Calculated properties

When Y2ScIr2 (C2/m) is calculated with DFT (r2SCAN), the calculated E_gap with SO coupling is 0.00 eV.